Crystal; Space group; System; Method; Remark; Static dielectric constant
orthorhombic Mg3HgO4; Cmmm; -2.25% biaxial strain in the (100) plane, other dimensions held; DFT (PBE); doubtful; 19
tetragonal MgCdSe2; I-42d; -; DFT (PBEsol); -; 9